Computed values

Ti$_5$NbN$_6$ (space group C2/m), (100) facet, 6.4 Å film
functional: DFT (PBEsol)
surface energy per unit area: 1.5 J/m²